amorphous Al2O3 with 7.2 OH per nm², O atom (bonded to C, and to Al of the surface) of intact adsorbed tBuCOOH, coverage 0.90 per nm² by r²SCAN ΔSCF on r²SCAN+rVV10 geometries (remark: one small patch, and a learned potential made the glass; the surface is metastable, as it has a lower form) => O 1s core-level binding energy (CLBE, from the surface's pre-adsorption vacuum level, aligned to one measured peak) 538.31 eV, ΔBE(O 1s) vs. the substrate peak 2.28 eV, initial-state term of ΔE_B(O 1s) relative to the substrate line 1.85 eV, core-hole screening contribution to the O 1s BE shift relative to the substrate signal 0.43 eV
amorphous TiO2 with 4.1 OH per nm², reaction HfCp(OMe)3 → Hf(C5H5)(OMe)2* + OMe* (HfCp(OMe)3 = (cyclopentadienyl)trimethoxohafnium), 1.46 nm² cell, gas at 10 Pa by transition-state theory on optB88-vdW//r²SCAN+rVV10 (remark: r2SCAN+rVV10 missed its lab check on sticking probabilities; one patch of a glass that a learned potential made; the saddle may be that of another motion; with estimated vibrations) => log k (base 10, k in s⁻¹) for the surface reaction from the adsorbed state at 250 °C 8.2
HCl on the fluorinated (0001) surface of wurtzite ZnO, bridging F density 5.6 nm⁻², coverage 0.92 per nm², reacted: split into Cl (on Zn) and H (on O), 1 Cl-H bond opened by RPBE-D3//r²SCAN+rVV10 (remark: not checked against measurements; the slab has an unscreened polarization field) => reactive adsorption energy E_ads vs. gas-phase adsorbate (more negative = stronger binding) -1.12 eV
dissociation of adsorbed Zn(C2H5)F into adsorbed Zn(C2H5) and F on W(110) by harmonic transition-state theory on rev-vdW-DF2 (remark: this method missed its lab check on barriers; no saddle, as the path falls straight to the products) => 300 °C reverse rate constant per site at unit coverages, log10(k/s⁻¹) 10.7, base-10 logarithm of the reactive sticking coefficient at 300 °C 0.0
Ni (Fm-3m, #225), adsorbed S* on the (111) facet, unreconstructed stepped (332) surface, 11.3 Å wide terraces, close-packed B steps with triangular microfacets, S adsorbed in fcc hollows at the terrace center every 7.3 Å parallel to the step, each bound to 3 terrace Ni by GGA-PBEsol => height relative to the unrelaxed terrace 1.55 Å, d_min(S-Ni) 2.11 Å
adlayer of MoCp on Si-terminated tetragonal MoSi2(112), surface cell area 1.24 nm² by rev-vdW-DF2 (remark: not checked against measurements) => integral formation energy per adsorbate at 0.8 nm⁻², Mo(s)/CH4(g)/H2(g) references 3.36 eV, integral formation energy per adsorbate at 1.6 nm⁻², Mo(s)/CH4(g)/H2(g) references 3.38 eV, integral formation energy per adsorbate at 2.4 nm⁻², Mo(s)/CH4(g)/H2(g) references 3.47 eV, integral formation energy per adsorbate at 3.2 nm⁻², Mo(s)/CH4(g)/H2(g) references 3.52 eV, integral formation energy per adsorbate at 4.0 nm⁻², Mo(s)/CH4(g)/H2(g) references 4.15 eV
baddeleyite-type HfO2, C in an interstitial position, net magnetization 1 μB (q = +1), 0 μB (q = 0) by HSE => ε(0/+1) − E_v 3.67 eV, E_c − ε(0/+1) 2.05 eV
beta-N4Si3, complex of H in an interstitial position and a vacancy on the N sublattice, lowest-energy configuration for each charge state by DD-r²SCAN (remark: not checked against measurements) => relaxation volume ΔV_rel of the +2 charge state, Fermi energy at the valence band edge 3.0 Å^3, Ω_rel for q = +2 with E_F at the conduction-band minimum 7.5 Å^3, strain derivative of the defect formation energy, dE_f/dε, for biaxial tension in the (001) plane, q = +2, E_F at the VBM -157 meV/%, dE_f/dε for uniaxial stress ∥ [100] (ε > 0 in tension, q = +2, E_F = E_VBM, min. over orientations) -59 meV/%, max ∂E_form/∂ε for [100] uniaxial stress, tension positive, maximum taken over orientations, charge state q = +2, ε_F = VBM -18 meV/%
gas-phase reaction SeHPh → SeH + Ph by a collision-limit estimate on PBE0-D3(BJ) (remark: not checked against measurements) => upper-bound log10 k(p→∞) at 200 °C, with k in s⁻¹ -16.8, upper-bound log10 k(p→∞) at 300 °C, with k in s⁻¹ -10.8, upper-bound log10 k(p→∞) at 400 °C, with k in s⁻¹ -6.6
O dangling bond (one Al back-bond) near the a-Al2O3/1L-WSe2 interface, in the amorphous Al2O3, 1.0 Å away from interface 2 by HISS (remark: one site in one model; shallow levels aren't counted; a nearby site is lower; a lower state of another sort isn't counted; the defect moves or rebonds away from this site) => charge state stable throughout the bandgap of single-layer WSe2 -1 e
wurtzite AlN with Sc on 33.3% of the cation sites, with the dopants confined to every second basal plane, stress-free, Al32Sc16N48 cell by r²SCAN+rVV10 => longitudinal acoustic velocity along c (open circuit) 9.07 km/s
4H-SiC(0001) surface with all other sites capped by H, band of the bend of SiH bonded to three C (2 modes per cell) at the reacting site before the step Cl* + H* → HCl(g) (at two neighbouring top atoms (Si-Cl and Si-H)), cell area 1.0 nm² by r²SCAN+rVV10 (remark: less sure, as it couples to atoms that were held) => ω_harm (intensity-weighted mean) 792 cm^-1, harmonic vibrational frequency upon H-to-D isotopic substitution 596 cm^-1
gaseous BCl(OH)⁺, singlet, cation of: chloro(hydroxo)boron by ωB97X-D3(BJ) => ω_harm (mode 1 of 6, numbered by increasing wavenumber) 365 cm^-1, ω_harm (mode 2 of 6, numbered by increasing wavenumber) 398 cm^-1, ω_harm (mode 3 of 6, numbered by increasing wavenumber) 473 cm^-1, ω_harm (mode 4 of 6, numbered by increasing wavenumber) 754 cm^-1, ω_harm (mode 5 of 6, numbered by increasing wavenumber) 1891 cm^-1, ω_harm (mode 6 of 6, numbered by increasing wavenumber) 3808 cm^-1
Si-for-Al substitution at the Σ5 (310)[001] symmetric tilt grain boundary in RhAl of CsCl type, 0.84 nm² per solute atom by GGA-PBEsol (remark: not checked against measurements) => change in ideal work of separation per segregant atom, Rice-Wang thermodynamic model, segregant at its most favourable site on either fracture surface (negative if embrittling) -0.37 eV
SiO2(101) (α-cristobalite, single SiOH: 4.9 nm⁻²), O atom (in C8H12HfNO2; bonded to C and Hf; accepting an H bond from O; one of 2 alike) of the adsorbed product of the step O-Hf(C5H5)(NMe2)2* + HCOOH → O-Hf(C5H5)(NMe2)(O2CH)* + HNMe2 (earlier: HfCp(NMe2)3 binds at O-H and loses NMe2 as HNMe2), adsorbed at a surface density of 0.61 × 10¹⁴ per cm² by r²SCAN ΔSCF on r²SCAN+rVV10 geometries (remark: not checked against measurements; the product may have lower forms) => O 1s binding energy shift relative to O bonded to C in gas-phase HCOOH -0.86 eV, initial-state part of BE(O 1s) − BE(1s of C-bonded O in HCOOH gas) 0.74 eV, final-state component ΔE_final of the O 1s shift from O bonded to C in HCOOH gas -1.60 eV
bare bixbyite-type In2O3(111), ligand transfer O* + Hacac → O-H* + acac*, which hands acac to a top In atom (originally bonded to 5 O), 1.78 nm² surface cell by ωB97M-V//r²SCAN+rVV10 (remark: not checked against measurements) => activation energy from the adsorbed state 0.32 eV, energy of the TS referenced to the separated reactants -1.24 eV, barrier height for the reverse reaction 0.78 eV, largest cumulative energy rise between any state and a later one on the reaction pathway 0.32 eV
Al7GaN8 (Cm, #8), W in an interstitial position, chemically ordered alloy by HSE (remark: a lower state may be missing; spin-orbit coupling matters here, and is left out; less sure for a partly filled d or f shell; the host's gap may be too narrow; this method missed its lab check) => ε(+3/+4) − E_v 1.16 eV, E_c − ε(+3/+4) 4.07 eV, ε(+2/+3) − E_v 2.14 eV, E_c − ε(+2/+3) 3.09 eV, ε(+1/+2) − E_v 2.92 eV, E_c − ε(+1/+2) 2.31 eV
P2O5-SiO2 glass with an atomic ratio Si:P of 8:1 (model composition Si32P4O74), reaction P-O + HF → P-F + H-O of one molecule with one P-O bond, lowest among the bonds of this kind examined by r²SCAN on r²SCAN+rVV10 geometries (remark: the same calculation in r2SCAN+rVV10 missed its lab check on reaction energies; the glass is a bond-switching model) => energy of reaction from the separated gas molecule and glass, negative when energetically favored -0.58 eV
reaction Mo(NH2)Cp2* → Mo(NH2)(Cp)* + (Cp)* on Mo/N-terminated β-Mo2N(001) by rev-vdW-DF2 => length of the breaking Mo-C bond in the transition state 2.61 Å, ν_imag of the transition state (magnitude, slab frozen) 103 cm^-1, net Bader charge on the adsorbate in the activated complex -1.07 e, ZPE correction to the forward barrier -0.06 eV
molybdenum (110) surface with an ordered (2×1) oxygen adlayer in three-fold hollows at half-monolayer coverage, reaction aniline → NHPh* + H* (by N-H scission, on the surface's metal atoms), 1.12 nm² supercell by RPBE//r²SCAN+rVV10 (remark: r2SCAN+rVV10 missed its lab check on barriers) => activation barrier from the adsorbed state 1.28 eV, transition-state energy referenced to the reactants at infinite separation 1.35 eV
aqueous-phase attack of the NH2O⁻ ion that cleaves the Si–N bond of Si(OH)3-NH2 (a cluster representing silicon nitride), associative pathway, 3 additional explicit waters, etchant concentration 1 mol/L by r²SCAN-D4/SMD//B3LYP-D4 (remark: this method missed its lab check; ωB97M-V's Si-N barriers are far below those from measured etch rates) => ΔG‡ at 25 °C (maximum rise in G from the reactants or any prior minimum) 39.2 kJ/mol, log10 of the per-bond transition state theory rate in s⁻¹ at 25 °C in 1 M etchant 5.9
amorphous InGaZnO4 cooled from the melt at 270 K/ps, O atom (bonded to 2 In, 1 Ga and 1 Zn at 1.90 to 2.23 Å), sample 1, generated by quenching, no defect introduced by HSE06 on r²SCAN geometries (remark: such values missed their lab check; a learned potential made the glass) => ¹⁷O quadrupolar coupling constant C_Q 2.30 MHz
Si(100)(2×1)-F, one F atop each dimer atom, etch step (*Si)2(*SiF)Si• + F2(g) → (*Si)2(*SiF)SiF + F(g) (the dangling bond taking F from F2), 1.18 nm² surface cell by HSE06-D3(BJ)//r²SCAN+rVV10 with a CCSD(T) cluster correction (remark: this method missed its lab check on barriers; no saddle was found; other bonds change too; semilocal DFT tends to lower or remove radicals' barriers; the path was followed in a higher electronic state) => max_(i<j) (E_j − E_i) along the reaction path, including desorption 3.53 eV
missing O atom near the interface of amorphous Al2O3 with amorphous InGaZnO4, distance to interface 2 = 0.4 Å, in a-Al2O3, nearest neighbors 2 × Al, 2 × In by r²SCAN (remark: one site in one model; one charge is only metastable; includes a wider rearrangement of the stack; not converged with the cell's size; an unsure charge correction; a lower structure may be missing; the same calculation in HSE06 missed its lab check) => +2/+1 CTL referenced to the VBM of amorphous InGaZnO4 3.01 eV, +2/0 CTL referenced to the VBM of amorphous InGaZnO4 2.34 eV